First-principles data

| Formula | System | Method | Remark | Result |
|---|---|---|---|---|
| ZnO (P63mc) at a doping level of 2.6×10²¹ cm⁻³ (6.25% substitution of Zn by Zr) | neutral dopants on a regular lattice, r2SCAN cell of the dopant-free crystal, SOC off | DFT-r2SCAN | the same calculation in HSE06 missed its lab check | theoretical ΔE_g (undoped host, same electron density, jellium background) -0.115 eV; absorption-edge upshift ΔE (undoped host + jellium, same electron concentration n) 2.667 eV; m*_opt (undoped host + jellium, same electron concentration) 0.705 m_e; unscreened plasma frequency of the undoped host with the same number of electrons in a jellium background 3.22 eV |
| S-doped InAs (F-43m, 6.6×10²⁰ cm⁻³, 3.7% of As sites substituted) | neutral dopants in a periodic supercell, lattice constants fixed at the undoped r2SCAN+rVV10 values, without SOC | DFT-r2SCAN | the same calculation in HSE06 missed its lab check | theoretical ΔE_g (undoped host, same electron density, jellium background) -0.009 eV |
| SnO2 (P42/mnm) with a substitutional tantalum concentration of 1.1×10²¹ cm⁻³ (4.17% of the tin positions) | neutral dopants on a regular lattice, r2SCAN cell of the dopant-free crystal, SOC off | LAK on r²SCAN geometries | the same calculation in HSE06 missed its lab check | theoretical ΔE_g (undoped host, same electron density, jellium background) -0.002 eV; absorption-edge upshift ΔE (undoped host + jellium, same electron concentration n) 1.446 eV; m*_opt (undoped host + jellium, same electron concentration) 0.407 m_e; unscreened plasma frequency of the undoped host with the same number of electrons in a jellium background 1.97 eV |
| In-doped SiGe (F-43m, 2.2×10²⁰ cm⁻³, 0.926% of Si sites substituted) | non-SOC calculation, ordered alloy host at its undoped r2SCAN lattice constants, periodic neutral impurity array | LAK on r²SCAN geometries | the same calculation in HSE06 missed its lab check | theoretical change in E_g on adding as many holes to the undoped host in jellium 0.004 eV; hole optical effective mass (undoped host, same hole concentration, jellium background) 0.305 m_e; unscreened ħω_p (undoped host, same hole concentration in jellium) 0.991 eV |
| 4H-SiC (P63mc) with a substitutional P concentration of 1.0×10²¹/cm³ (2.08% of C lattice sites) | neutral dopants periodically arranged on hexagonal sites (4 Si neighbors, symmetry 3m), undoped lattice constants from r2SCAN, SOC omitted | LAK on r²SCAN geometries | the same calculation in HSE06 missed its lab check; another form is close in energy, and other methods may prefer it | theoretical ΔE_g (undoped host, same electron density, jellium background) -0.025 eV; m*_opt (undoped host + jellium, same electron concentration) 0.441 m_e; unscreened plasma frequency of the undoped host with the same number of electrons in a jellium background 1.77 eV |
| 2H-MoSe2 (space group P63/mmc) with V replacing 2% of the Mo atoms (3.2×10²⁰ cm⁻³) | non-SOC calculation, bulk layered phase, ordered array of charge-neutral dopants, undoped lattice constants from r2SCAN+rVV10 | r²SCAN on r²SCAN+rVV10 geometries | the same calculation in HSE06 missed its lab check | theoretical change in E_g on adding as many holes to the undoped host in jellium 0.004 eV; hole optical effective mass (undoped host, same hole concentration, jellium background) 0.963 m_e; unscreened ħω_p (undoped host, same hole concentration in jellium) 0.680 eV |
| β-Ga2O3 (C2/m) with Hf on 1.67% of the Ga sites (6.3×10²⁰ cm⁻³) | periodic array of neutral dopants, site beside 6 O, at the undoped r2SCAN lattice, no spin-orbit coupling | DFT-r2SCAN | the same calculation in HSE06 missed its lab check | theoretical ΔE_g (undoped host, same electron density, jellium background) -0.008 eV; absorption-edge upshift ΔE (undoped host + jellium, same electron concentration n) 0.840 eV; m*_opt (undoped host + jellium, same electron concentration) 0.389 m_e; unscreened plasma frequency of the undoped host with the same number of electrons in a jellium background 1.50 eV |
| Si3Ge (P-4m2) with P on 2.08% of the Si sites (7.5×10²⁰ cm⁻³) | ordered alloy, periodic array of neutral dopants, site beside 4 Si, at the undoped r2SCAN lattice, site symmetry -42m, no spin-orbit coupling | DFT-r2SCAN | the same calculation in HSE06 missed its lab check; another form is close in energy, and other methods may prefer it | theoretical ΔE_g (undoped host, same electron density, jellium background) -0.001 eV |